First-principles data

When half-Heusler TiPtSn (under biaxial strain of +3% in the (001) plane) is calculated with DFT (PBE), the energy relative to the unstrained cell is 19.46 meV/atom and the mean in-plane stress, positive in tension is 5.360 GPa.

When LaNi2Si [R-3m] (applied [0001]–[11-20] shear of +1.12%) is calculated with CHGNet 0.3.0 (machine-learned potential), the energy relative to the unstrained cell is 0.049 meV/atom and the shear stress is 0.090 GPa.